At the HSE06@PBE level, ferroelectric LiTaO3 in R3c shows a calculated minimum direct energy gap of 5.653 eV. When it is measured, the smallest direct gap is 4.9 eV (298 K).
At the DFT (PBEsol) level, the (010) surface of TiVSi2 in Cmmm (8.4 Å film) shows a calculated bandgap energy of 0.00 eV.
According to HSE06 hybrid DFT, LiRhO₂ in I4₁/amd has a calculated largest gap near E_F of 3.312 eV and a calculated electronic gap between occupied and empty levels of 3.312 eV.
According to rev-vdW-DF2, a nanosheet of Sn₂BiSb₃Te₈ in Pm (1 layer) has a CBM effective mass of 0.10 m_e.
According to WC, a neutral vacancy on the oxygen sublattice (V_O) (8-fold site) in K₆MnO₄ in P6₃mc (44-atom cell) has a calculated electronic gap between occupied and empty levels of 0.000 eV.
According to DFT (PBEsol), fcc iridium in Fm3̄m has a DOS near E_F (about ±0.2 eV) of 0.914 states/eV per atom and a mean Fermi velocity ⟨v_F⟩ of 7.891 10⁵ m/s.
At the HSE06 hybrid DFT level, the (010) surface of Ge2STe in Cm (12.1 Å film) shows a calculated bandgap energy of 1.37 eV.
At the DFT (PBEsol) level, NiAl₂ in P3̄m1 shows a DOS near E_F (about ±0.4 eV) of 0.436 states/eV per atom.
According to DFT (PBEsol), a neutral Sb-on-As antisite in GaAl2AsSb2 in Cm (30-atom cell, from the pure elements) has an energy of formation of 0.49 eV.
According to DFT (PBEsol), TiSiC2 in P63mc has a lowest optical-branch frequency at the BZ center (negative for an imaginary mode) of 103.0 cm-1.
At the DFT (PBE) level, the (0001) surface of trigonal Te in P3121 (6.0 Å film) shows a valence band maximum below the vacuum level of 5.63 eV. In the lab, Te (P3121) shows an ionisation energy of 4.9 eV (photoemission threshold).
According to DFT (PBEsol), TiMoN2O2 in C2/m has a θ_D from elastic constants of 552.1 K.
According to rev-vdW-DF2, bismuth incorporated on the selenium sublattice (Bi_Se) (next to 3 Ge) in GeSb₂Se₄ in R3m (1 in 16) has a ΔE_sub of 1.05 eV.
At the PET-OMat-S (machine-learned potential) level, a neutral vacancy on the strontium sublattice (V_Sr) in NaCl-type strontium sulfide (32-atom cell, S-rich) shows an energy of formation of 2.71 eV.
According to PBE+D3(BJ), a sheet of HfTiS2Se2 in Cm (1 layer) (remark: doubtful) has a DOS near E_F (about ±0.2 eV) of 0.092 states/eV per atom.
According to DFT (PBE), the neutral aluminum self-interstitial (Alᵢ) in ordered Ga₀.₅Al₀.₅P in Pmn2₁ (32-atom cell, from the pure elements) has an energy of formation of 3.80 eV.
According to PET-OMat-S (machine-learned potential), CdSiCTe in R3m has an elastic stiffness c44 of 9.10 GPa, a VRH Poisson's ratio of 0.334, a longitudinal sound speed in the polycrystalline material of 3.610 km/s, a transverse elastic wave velocity in the polycrystal of 1.802 km/s and a θ_D from elastic constants of 212.2 K.
According to DFT-LDA, a sheet of SnGeSSe in Pmc21 (3 layers) has a calculated bandgap energy of 0.55 eV.
According to DFT (PBE), PbGeSi in C2 has a DOS near E_F (about ±0.4 eV) of 0.302 states/eV per atom.
According to MACE-MPA-0+D3(BJ) (machine-learned potential), the (11-20) surface of MgInAlO4 in R3m (6.6 Å film) has a specific surface energy of 1.40 J/m^2.
At the DFT (PBEsol) level, Hg₃Zn₃TeS₂Se₃ in P31m shows a heat of formation of -0.38 eV per atom.
According to PET-OMat-S (machine-learned potential), ordered In₀.₂Al₀.₈Sb in R3m has an elastic stiffness c44 of 22.26 GPa, a VRH Poisson's ratio of 0.266, an empirically estimated Vickers hardness of 3.771 GPa, a longitudinal sound speed in the polycrystalline material of 4.222 km/s, a transverse elastic wave velocity in the polycrystal of 2.384 km/s and a θ_D from elastic constants of 250.2 K.
At the DFT (PBE) level, arsenic incorporated on the lead sublattice (As_Pb) in Ag₅Pb₂O₆ in P3̄1m (16.7% As) shows a DOS near E_F (about ±0.4 eV) of 0.138 states/eV per atom.
According to PBE+D3(BJ), a sheet of Cd2HgCl6 in C2/m (2 layers) has a valence band maximum below the vacuum level of 7.67 eV.